{"formula": "ZnIrCo2", "sg": "P4/mmm, tetragonal", "xc": "BEEF-vdW", "magnetic moment per atom [μB per atom]": 1.0}
{"formula": "Zn2PdNiAs2", "sg": "P-4m2, tetragonal", "case": "uniaxial strain ε = +0.75% along [100]", "xc": "PET-OMat-S (machine-learned potential)", "lowest Γ-point phonon frequency excluding acoustic modes (imaginary reported as negative) [cm⁻¹]": 60.20}
{"formula": "ordered In0.5Al2.5N2P", "sg": "R3, rhombohedral", "xc": "rev-vdW-DF2", "theoretical lowest direct band-gap energy E_dir [eV]": 1.823}
{"formula": "ZnMgCdSSe2", "sg": "Cc, monoclinic", "case": "uniaxial strain ε = -0.75% along [010]", "xc": "DFT-HSE06", "theoretical band gap E_g [eV]": 2.7}
{"formula": "SrCdBiF", "sg": "P4/nmm", "xc": "DSH", "theoretical band gap E_g [eV]": 1.1}
{"formula": "Al8YSc3", "sg": "P3m1, trigonal", "xc": "PET-OMat-S (machine-learned potential)", "elastic constant C44 [GPa]": 62.91, "Poisson's ratio (Voigt–Reuss–Hill average)": 0.192, "polycrystalline P-wave velocity [km s⁻¹]": 7.249, "polycrystalline transverse sound velocity [km s⁻¹]": 4.476, "Debye temperature from elastic wave velocities [K]": 553.2}
{"formula": "chalcopyrite ZnGeP2", "sg": "I-42d, tetragonal", "case": "+1.12% [100]/[001] shear strain", "xc": "DFT-HSE06", "theoretical band gap E_g [eV]": 1.9, "experiment": "unstrained ZnGeP2 (chalcopyrite, I-42d): band gap 2.2 eV (298 K)"}
{"formula": "Ag2Cd2Ca", "sg": "I4/mmm, tetragonal", "xc": "MS-B86bl", "theoretical band gap E_g [eV]": 0.0}
{"formula": "Al2MgSeS2Te", "sg": "P1, triclinic", "xc": "DFT-PBEsol", "E_f [eV per atom]": -0.9}
{"formula": "AuPbBi", "sg": "F-43m", "case": "on the lattice of AuSnBi", "xc": "DFT-HSE06", "D(E) averaged from about 0.2 eV below to about 0.2 eV above E_F [states/eV per atom]": 0.291, "Fermi velocity averaged over the Fermi surface [10⁵ m/s]": 9.076}
{"formula": "Zn2BeSSe2", "sg": "Imm2, orthorhombic", "xc": "PET-OMat-S+D3(BJ) (machine-learned potential)", "atomic volume [Å^3/atom]": 20}
{"formula": "SnSiO4", "sg": "Pnc2", "xc": "rigid-ion Morse (force field)", "compression modulus [GPa]": 176}
{"formula": "Nb3HfC4", "sg": "Pm-3m, cubic", "xc": "DFT (LDA)", "D(E) averaged from about 0.2 eV below to about 0.2 eV above E_F [states/eV per atom]": 0.309}
{"formula": "PdPtSe4", "sg": "C2/m, monoclinic", "case": "(100) biaxial strain, ε = -0.75%", "xc": "vdW-DF-cx", "D(E) averaged from about 0.2 eV below to about 0.2 eV above E_F [states/eV per atom]": 0.356}
{"formula": "Ga2AlNP2", "sg": "P3m1", "xc": "PET-OMAD-S+D3(BJ) (machine-learned potential)", "Voigt–Reuss–Hill shear modulus [GPa]": 46.23, "E_VRH [GPa]": 120.6, "elastic constant C11 [GPa]": 161.3, "elastic constant C12 [GPa]": 66.77, "elastic constant C13 [GPa]": 65.28, "elastic constant C33 [GPa]": 211.5}
{"formula": "NiPtTi2Ge2", "sg": "P-4m2, tetragonal", "xc": "DFT-PBEsol", "elastic constant C13 [GPa]": 129.7, "elastic constant C33 [GPa]": 245.2, "elastic constant C44 [GPa]": 93.99, "Poisson's ratio (Voigt–Reuss–Hill average)": 0.299, "polycrystalline P-wave velocity [km s⁻¹]": 5.543, "polycrystalline transverse sound velocity [km s⁻¹]": 2.968}